Calculated properties

We ran optB86b-vdW on lanthanum cobalt germanide (LaCoGe3) (space group I4mm, No. 107) and found that its total magnetic moment per atom is 0.00 Bohr magnetons per atom.
We ran r²SCANh on MoI2 (molybdenum diiodide) (space group Cmce, No. 64) and found that its total magnetic moment per atom is 0.00 Bohr magnetons per atom.